DFT results

Within DFT (r2SCAN), Li2CdUSe4 in P2/m is found to have an on-site magnetic moment m_U of 2.00 μ_B.

Sr₂NiPt₄Ga₃ in P4̄m2 was studied in DFT (r2SCAN), where its on-site magnetic moment m_Ni equals 0.49 μ_B.

Within r²SCAN+rVV10, Ba₄AuSe₃ in Pmmm is found to have an on-site magnetic moment m_Au of 0.05 μ_B.

Within DFT (r2SCAN), Ti₅TaSn₂ in P4̄m2 is found to have an on-site magnetic moment m_Ta of -0.09 μ_B.